Calculated properties

| Crystal | Symmetry | Case | Theory | Remark | Result |
|---|---|---|---|---|---|
| YGeTaO6 | P312 | -1% biaxial strain in the (0001) plane | r²SCAN | doubtful | hole eff. mass (directional harmonic avg.) 2.280 m_e |
| BaSi7P10 | P1, No. 1 | -1.6% biaxial strain in the (001) plane | r²SCAN | - | hole eff. mass (directional harmonic avg.) 1.020 m_e; elastic strain energy 5.121 meV per atom; mean biaxial stress (tension positive) -2.483 GPa |
| Tl3WO3F3 | R3, No. 146 | at 2 GPa | AM05 | - | hole eff. mass (directional harmonic avg.) 2.381 m_e |
| MgIn2SnAs4 | Aem2 | - | r²SCAN | - | hole eff. mass (directional harmonic avg.) 0.096 m_e; total-energy difference E − E(ordered I-42m) 9.781 meV per atom |